{"compound": "monoclinic ZrO2", "space_group": "P21/c", "system": "Ti on Zr's site next to Y on Zr's site", "method": "HSE06", "binding energy E_b (energy cost of separating the pair) for Ti_Zr⁰ + Y_Zr⁰ → (Ti_Zr-Y_Zr)⁰ [eV]": 0.43, "binding energy E_b (energy cost of separating the pair) for Ti_Zr⁰ + Y_Zr⁻¹ → (Ti_Zr-Y_Zr)⁻¹ [eV]": 0.19, "binding energy E_b (energy cost of separating the pair) for Ti_Zr⁻¹ + Y_Zr⁻¹ → (Ti_Zr-Y_Zr)⁻² [eV]": -0.11}
{"compound": "Pd2HfIn", "space_group": "Fm-3m", "system": "(111) surface, ending in In over Pd", "method": "r2SCAN", "WF [eV]": 4.12}